An O atom (neighbours Ga at 1.90 Å (which has 5 O), In at 2.01 Å (4 O), In at 2.03 Å (5 O); 2.67 Å from the defect) at an O vacancy (charge 0; the missing O was bonded to 4 In; nearest metals In at 1.9 Å, In at 2.3 Å, In at 2.6 Å, In at 2.6 Å and In at 2.8 Å) in a-In–Ga–Zn–O with cation ratio In:Ga:Zn = 3:1:1 was studied in LAK with a full core hole on r2SCAN geometries (remark: such values missed their lab check; a learned potential made the glass; it may ionize in a larger cell), where its O K-edge absorption onset shift relative to the same atom without the defect equals -0.36 eV and its change in oxygen K-edge X-ray absorption centroid energy from that of the same atom without the defect equals -0.01 eV.

Within r2SCAN with a full core hole, an O atom (neighbours In at 2.05 Å (which has 4 O), In at 2.20 Å (6 O), In at 2.45 Å (6 O), In at 2.49 Å (6 O); 2.19 Å from the defect) at an O vacancy (charge +2; the missing O was bonded to 2 In and 2 Zn; nearest metals In at 2.2 Å, Zn at 2.2 Å, In at 2.3 Å, Zn at 2.8 Å and Zn at 3.4 Å) in amorphous In-Zn oxide (In:Zn = 1:2) (remark: such values missed their lab check; a learned potential made the glass) is found to have an O K-edge absorption onset shift relative to the same atom without the defect of -1.05 eV and a change in oxygen K-edge X-ray absorption centroid energy from that of the same atom without the defect of -0.33 eV.

A hydroxyl's O at interstitial H (charge +1) in amorphous InGaZnO4 was studied in r2SCAN with a full core hole (remark: such values missed their lab check; a learned potential made the glass; some sites aren't minima in HSE06; some sites include a lasting rearrangement of the glass), where its maximum signed shift among 66 sites of the O K-edge NEXAFS onset from that of the same atom in the defect-free cell equals 2.80 eV, its 1σ spread in the O K-edge onset shift across 66 sites equals 0.35 eV, its O K-edge XAS onset shift versus the same atom in the defect-free cell, averaged over 4 sites with 2 In neighbours equals 1.45 eV and its O K-edge XAS onset shift vs. the same atom without the defect (mean of the 7 sites with 2 In and 1 Ga nearest neighbors) equals 2.00 eV.

Within LAK with a full core hole on r2SCAN geometries, an O atom (neighbours In at 2.14 Å (which has 5 O), In at 2.18 Å (6 O), In at 2.18 Å (6 O), In at 2.37 Å (6 O); 3.35 Å from the defect) at an O vacancy (charge +2; the missing O was bonded to 2 In and 1 Zn; nearest metals Zn at 2.1 Å, In at 2.5 Å, In at 2.5 Å, Zn at 2.6 Å and In at 3.4 Å) in non-crystalline In-Zn oxide of metal composition In:Zn = 5:1 (remark: such values missed their lab check; a learned potential made the glass) is found to have an O K-edge absorption onset shift relative to the same atom without the defect of -0.06 eV and a change in oxygen K-edge X-ray absorption centroid energy from that of the same atom without the defect of -0.21 eV.

An O atom (of a hydroxyl; neighbours Ga at 1.87 Å (which has 5 O), Ga at 1.98 Å (5 O); H at 0.980 Å; 0.98 Å from the defect) at interstitial H (charge +1; as a hydroxyl; nearest metals Ga at 2.4 Å, Zn at 2.5 Å, Ga at 2.6 Å, Ga at 3.0 Å and Ga at 3.1 Å) in non-crystalline Ga-Zn oxide of metal composition Ga:Zn = 2:1 was studied in r2SCAN with a full core hole (remark: such values missed their lab check; a learned potential made the glass), where its O K-edge absorption onset shift relative to the same atom without the defect equals 1.79 eV and its change in oxygen K-edge X-ray absorption centroid energy from that of the same atom without the defect equals 0.99 eV.

Within r2SCAN with half a core hole, an O atom (of a hydroxyl; neighbours Zn at 1.89 Å (which has 4 O), Zn at 2.04 Å (5 O), In at 2.30 Å (6 O); H at 0.970 Å; 0.97 Å from the defect) at interstitial H (charge +1; as a hydroxyl; nearest metals Zn at 2.3 Å, Zn at 2.4 Å, Ga at 2.5 Å, In at 2.9 Å and In at 2.9 Å) in a-In–Ga–Zn–O with cation ratio In:Ga:Zn = 2:1:3 (remark: such values missed their lab check; a learned potential made the glass) is found to have an O K-edge absorption onset shift relative to the same atom without the defect of 2.52 eV and a change in oxygen K-edge X-ray absorption centroid energy from that of the same atom without the defect of 1.53 eV.

An O atom (neighbours Ga at 1.98 Å (which has 5 O), In at 2.03 Å (4 O), In at 2.16 Å (5 O); 2.78 Å from the defect) at an O vacancy (charge +2; the missing O was bonded to 1 In and 2 Ga; nearest metals In at 2.4 Å, Ga at 2.9 Å, In at 3.3 Å, Ga at 3.4 Å and Ga at 3.5 Å) in amorphous In-Ga oxide (In:Ga = 1:1) was studied in r2SCAN with half a core hole (remark: such values missed their lab check; a learned potential made the glass; includes a lasting rearrangement of the glass), where its O K-edge absorption onset shift relative to the same atom without the defect equals -0.80 eV and its change in oxygen K-edge X-ray absorption centroid energy from that of the same atom without the defect equals -0.29 eV.

A hydroxyl's O at interstitial H (charge +1) in non-crystalline In-Ga oxide of metal composition In:Ga = 1:5 was studied in r2SCAN with a full core hole (remark: such values missed their lab check; a learned potential made the glass; some sites include a lasting rearrangement of the glass), where its maximum signed shift among 32 sites of the O K-edge NEXAFS onset from that of the same atom in the defect-free cell equals 2.74 eV, its 1σ spread in the O K-edge onset shift across 32 sites equals 0.48 eV, its O K-edge XAS onset shift versus the same atom in the defect-free cell, averaged over 14 sites with 2 Ga neighbours equals 1.80 eV, its O K-edge XAS onset shift vs. the same atom without the defect (mean of the 5 sites with 2 In and 1 Ga nearest neighbors) equals 2.02 eV, its O K-edge XAS onset shift vs. the same atom without the defect (mean of the 9 sites with 1 In and 1 Ga nearest neighbors) equals 1.40 eV and its O K-edge XAS onset shift vs. the same atom without the defect (mean of the 4 sites with 1 In and 2 Ga nearest neighbors) equals 1.78 eV.

Within LAK with a full core hole on r2SCAN geometries, an O atom (of a hydroxyl; neighbours In at 2.26 Å (which has 6 O), In at 2.32 Å (6 O); H at 0.973 Å; 0.97 Å from the defect) at interstitial H (charge +1; as a hydroxyl; nearest metals In at 2.5 Å, Ga at 2.6 Å, In at 2.6 Å, Ga at 2.8 Å and In at 2.8 Å) in amorphous In-Ga oxide (In:Ga = 2:1) (remark: such values missed their lab check; a learned potential made the glass) is found to have an O K-edge absorption onset shift relative to the same atom without the defect of 1.65 eV and a change in oxygen K-edge X-ray absorption centroid energy from that of the same atom without the defect of 0.85 eV.

Within r2SCAN with half a core hole, an O atom (neighbours Ga at 1.87 Å (which has 4 O), Zn at 2.08 Å (4 O), In at 2.18 Å (6 O), In at 2.40 Å (6 O); 2.6 Å from the defect) at an O vacancy (charge +2; the missing O was bonded to 1 In and 2 Ga; nearest metals In at 2.4 Å, Ga at 2.4 Å, Zn at 2.7 Å, Zn at 2.8 Å and Zn at 3.0 Å) in a-In–Ga–Zn–O with cation ratio In:Ga:Zn = 1:2:1 (remark: such values missed their lab check; a learned potential made the glass) is found to have an O K-edge absorption onset shift relative to the same atom without the defect of -0.24 eV and a change in oxygen K-edge X-ray absorption centroid energy from that of the same atom without the defect of -0.32 eV.

An O atom (of a hydroxyl; neighbours Ga at 1.89 Å (which has 4 O), Zn at 2.17 Å (5 O), In at 2.19 Å (5 O); H at 1.012 Å; 1.01 Å from the defect) at interstitial H (charge +1; as a hydroxyl; nearest metals Ga at 2.5 Å, In at 2.6 Å, In at 2.6 Å, Zn at 2.8 Å and In at 2.9 Å) in amorphous In-Ga-Zn oxide (In:Ga:Zn = 2:1:1) was studied in r2SCAN with a full core hole (remark: such values missed their lab check; a learned potential made the glass), where its O K-edge absorption onset shift relative to the same atom without the defect equals 2.09 eV and its change in oxygen K-edge X-ray absorption centroid energy from that of the same atom without the defect equals 1.31 eV.